formula & system & functional & remark & ¹⁷O NMR quadrupolar coupling parameter C_Q [MHz] \\
\hline
a-InGaZnO4 (cooling rate 3 K/ps) & O atom (bonded to 2 In, 1 Ga and 1 Zn; 3.26 Å from the defect) at an O vacancy holding one H (charge -1; as H on metal; the missing O was bonded to 1 Ga and 2 Zn; nearest metals Ga at 1.8 Å, Zn at 2.0 Å, Zn at 2.7 Å, Ga at 3.0 Å and Ga at 3.3 Å) & HSE06 on r²SCAN geometries & such values missed their lab check; a learned potential made the glass; metals trap two of the electrons, and in HSE06 such forms are almost never as stable as charge +1; includes a lasting rearrangement of the glass & 2.47 \\